Simulation summary

decomposition of surface-bound CHC to surface-bound C2 and hydrogen adatom on Mo(111) by r2SCAN+rVV10//rev-vdW-DF2 (remark: the same calculation in rev-vdW-DF2 missed its lab check) => activation barrier from the adsorbed reactant 0.44 eV
decomposition of surface-bound CHCHCHCHCCHC to surface-bound CHCCHCHCCHC and hydrogen adatom on Ru(10-11) by rev-vdW-DF2 (remark: this method missed its lab check; close to its periodic image, so may depend on the cell's size) => activation barrier from the adsorbed reactant 0.28 eV
decomposition of surface-bound RhF6 to surface-bound RhF5 and fluorine adatom on Rh(111) by RPBE//rev-vdW-DF2 => activation barrier from the adsorbed reactant 0.77 eV, energy of the transition state relative to the gas-phase reactant -2.29 eV